First-principles data

Formula	Case	Method	Remark	Adsorption energy (negative if bound) [eV]
EtSH adsorbed on bare α-quartz SiO2(0001), closed by siloxane bridges	coverage 0.70 per nm², intact	ωB97M-V//r²SCAN+rVV10	not checked against measurements	-0.33
Hf(OiPr)4 adsorbed on Si(100)-(2×1), with one Cl on each dimer atom	intact molecule, surface coverage 0.42 nm^-2	ωB97M-V//r²SCAN+rVV10	not checked against measurements; counts from the monomer, though the vapour can be largely dimers	-0.91